HSE06-D3(BJ)//r²SCAN+rVV10 predicts that the etch step (*Ge)(*GeH)2Ge• + PF5(g) → (*Ge)(*GeH)2GeF + PF4(g) (the dangling bond taking F from PF5) on slab of Ge(110) whose top-layer atoms are each capped with one H (1.36 nm² supercell) (remark: its k-points omit Γ, so the gap may be too wide) has a theoretical energy gap E_g of the thin slab with its surface states prior to the reaction of 1.14 eV, an energy of the highest occupied state of the initial slab, referenced to vacuum of -5.04 eV, a lowest unoccupied level of the slab relative to the vacuum level before reaction of -3.90 eV, a theoretical band gap of the thin slab at the transition state, including surface states of 1.68 eV, a theoretical electronic gap of the thin product slab (surface states included, no gas-phase products present) of 2.48 eV and a position of the slab's highest occupied electronic level after the step and loss of any gaseous product (vacuum level set to zero) of -5.36 eV.
HSE06-D3(BJ)//r²SCAN+rVV10 gives the reaction O-Al(OH)(OiPr)* + H2O → O-Al(OH)2* + iPrOH (co-reactant's ligand exchange; following O-H* + AlMe2(OiPr) → O-AlMe(OiPr)* + CH4 and then O-AlMe(OiPr)* + H2O → O-Al(OH)(OiPr)* + CH4; the grafted Al is bonded to one O and one OH of the surface) on α-cristobalite SiO2(101) with a single-silanol density of 4.9 nm⁻² (1.63 nm² surface cell) a theoretical initial band gap E_g of the thin slab with its surface states of 6.49 eV, an energy of the slab's highest occupied state with respect to vacuum prior to reaction of -7.70 eV, a slab LUMO energy relative to vacuum before the reaction step of -1.21 eV, a theoretical thin-slab band gap including surface states at the transition state of 7.25 eV, a theoretical HOMO–LUMO gap of the thin slab after reaction (including surface states, any gaseous by-product removed) of 7.02 eV and a top of the slab's occupied states referenced to vacuum after the step once any gaseous product has left of -8.38 eV.
r²SCAN+rVV10 predicts that the reaction O-H* + O-Ta(NMe2)4* → (O)2Ta(NMe2)3* + HNMe2 (later ligand exchange; following O-H* + Ta(NMe2)5 → O-Ta(NMe2)4* + HNMe2; the grafted Ta is bonded to one O of the surface) on OH/H-terminated Si(100)-(2×1) (one of each per dimer, all OH on the same side of the dimer row) (1.18 nm² surface cell) (remark: its k-points omit Γ, so the gap may be too wide) has a theoretical initial band gap E_g of the thin slab with its surface states of 1.54 eV.
HSE06-D3(BJ)//r²SCAN+rVV10 predicts that the etch step (*N)2(*NH)Si(OH) + H2O(g) → (*N)(*NH)Si(OH)2 + *NH (H2O breaking the Si-N back bond (to *N)) on amorphous Si3N4 surface terminated with 4.3 NH2 and 4.3 NH per nm² (Si site, starting coordination 1 O (1.64 Å) + 3 N (1.71, 1.79, 1.86 Å), rupture of the 1.86 Å bond, lateral cell area 1.16 nm²) (remark: its edge-sharing tetrahedra may be unusually reactive; one patch of a glass that a learned potential made; one site of one small amorphous model; the surface is metastable, as it has a lower form) has a theoretical bandgap of the thin slab with surface states in the adsorbed-product configuration of 4.52 eV.
HSE06-D3(BJ)//r²SCAN+rVV10 predicts that the etch step (*GeH)(*Si)2Si(OH) + H2O(g) + H2O(g) → (*Si)2Si(OH)2 + *GeH2 + H2O(g) (H2O breaking the Si-Ge dimer bond, with a second H2O as the proton's relay) on dimerized Si0.5Ge0.5(100) with OH at the Si end and H at the Ge end of each dimer, on alternating sides of the row (target Si bound before the step to O at 1.66 Å, Ge at 2.47 Å and two Si neighbours at 2.35 and 2.36 Å, 2.47 Å bond severed, in-plane cell area 1.22 nm²) (remark: its k-points omit Γ, so the gap may be too wide; one random arrangement of the alloy) has a theoretical energy gap E_g of the thin slab with its surface states prior to the reaction of 1.89 eV, an energy of the highest occupied state of the initial slab, referenced to vacuum of -4.98 eV, a lowest unoccupied level of the slab relative to the vacuum level before reaction of -3.09 eV, a theoretical band gap of the thin slab at the transition state, including surface states of 1.90 eV, a theoretical electronic gap of the thin product slab (surface states included, no gas-phase products present) of 1.97 eV and a position of the slab's highest occupied electronic level after the step and loss of any gaseous product (vacuum level set to zero) of -5.09 eV.
HSE06-D3(BJ)//r²SCAN+rVV10 predicts that the etch step *AlCl + Cl2(g) → *AlCl-Cl + Cl (on 1 Al), where Cl is shared with Al (Cl2 splitting its Cl-Cl bond; once the site has reacted with 1 Cl2) on uncovered AlN (10-10) crystal face (0.93 nm² supercell) has a theoretical energy gap E_g of the thin slab with its surface states prior to the reaction of 3.67 eV, an energy of the highest occupied state of the initial slab, referenced to vacuum of -6.66 eV and a lowest unoccupied level of the slab relative to the vacuum level before reaction of -2.98 eV.
HSE06-D3(BJ)//r²SCAN+rVV10 gives the etch step HF(g) → F (on 1 Al) + H (on 1 O), with the surface's O-Al and O-Al parted (HF splitting its H-F bond, starting over Al and O) on amorphous Al2O3 with 7.2 F per nm² (1.11 nm² cell) (remark: one patch of a glass that a learned potential made; the surface is metastable, as it has a lower form) a theoretical energy gap E_g of the thin slab with its surface states prior to the reaction of 5.53 eV, an energy of the highest occupied state of the initial slab, referenced to vacuum of -9.28 eV, a lowest unoccupied level of the slab relative to the vacuum level before reaction of -3.74 eV, a theoretical band gap of the thin slab at the transition state, including surface states of 5.56 eV and a theoretical bandgap of the thin slab with surface states in the adsorbed-product configuration of 5.68 eV.